First-principles data

When unstrained ZnS (4H, P63mc) is measured, the band gap is 3.85 eV.
Q: What does DD-r2SCANH give for 4H-ZnS (+0.5% [0001] uniaxial strain) (remark: doubtful: the result may owe much to the strain of another method's geometry)?
A: The calculated band gap is 3.7 eV.